Task: estimate the PET-OMat-S (machine-learned potential) result for ScHfMn<sub>4</sub> (space group F-43m).
Answer: lowest zone-center optical phonon frequency (negative if imaginary) 131.5 cm-1

Task: estimate the DFT (LDA) result for zinc blende HgSe (space group F-43m) ((001) plane strained biaxially by +1.5%, remaining dimensions unchanged).
Answer: lowest zone-center optical phonon frequency (negative if imaginary) 121.7 cm-1